First-principles data

Formula & Space group & System & Method & Remark & Result \\
\hline
cubic MgO & Fm-3m, cubic & N_O–Na_Mg complex, charge -1, spin 1/2, about C4v symmetry, nucleus: Mg with 5 O at 2.09 to 2.14 Å and 1 N at 2.12 Å, 2.12 Å from the atom with the most spin, mean of 4 alike & PBEsol on HSE06 geometries & - & CQ(²⁵Mg) -5.43 MHz; local spin population from Voronoi analysis -0.002 electrons \\
c-BN & - & C_N–Mg_B complex, charge +1, spin 1/2, about C1 symmetry, nucleus: Mg with 3 N at 1.86 to 1.93 Å and 1 C at 1.92 Å, part of the defect, 1.93 Å from the atom with the most spin & HSE06 & probably depends on the cell's size & CQ(²⁵Mg) 14.5 MHz; ηQ 0.80; local spin population from Voronoi analysis 0.018 electrons; Ns↑ − Ns↓ in the atom's PAW sphere -0.004 electrons; net p-electron spin within the atom's projector augmented-wave sphere 0.009 electrons; integrated d spin density inside the atomic PAW sphere 0.010 electrons \\
α-Al2O3 & R-3c & Mg on Al's site next to Mg on Al's site, charge +1, spin 3/2, about C1 symmetry, nucleus: Mg with 6 O at 1.94 to 2.18 Å, part of the defect, 1.99 Å from the atom with the most spin & PBEsol on HSE06 geometries & the ground state is unsure & CQ(²⁵Mg) 7.63 MHz; local spin population from Voronoi analysis 0.005 electrons \\
wurtzite ZnO & P63mc, hexagonal & Cu_Zn–Mg_Zn complex, charge 0, spin 1/2, about C1 symmetry, nucleus: Mg with 4 O at 1.95 to 1.97 Å, part of the defect, 3.24 Å from the atom with the most spin & PBEsol on HSE06 geometries & - & CQ(²⁵Mg) 1.04 MHz; local spin population from Voronoi analysis -0.001 electrons \\